We ran DFT (r2SCAN) on PdFe2Pt4Ni5 (space group Pmm2) and found that its density of states N(E) averaged over approximately EF ± 0.4 eV is 0.709 states/eV per atom, its spin polarization near EF is -56.44 % and its largest single-site spin moment (m_max) is 3.297 μ_B.
We ran SCAN on Si5C7 (space group Amm2) and found that its density of states N(E) averaged over approximately EF ± 0.4 eV is 0.210 states/eV per atom.
We ran DFT (LDA) on NbW2MoS8 (space group P3m1) (+1% isotropic strain within the (0001) plane) (remark: doubtful) and found that its density of states N(E) averaged over approximately EF ± 0.4 eV is 0.188 states/eV per atom.
When TlTi5S8 (space group C2/m) is calculated with GFN1-xTB (tight binding), the density of states N(E) averaged over approximately EF ± 0.4 eV is 2.199 states/eV per atom.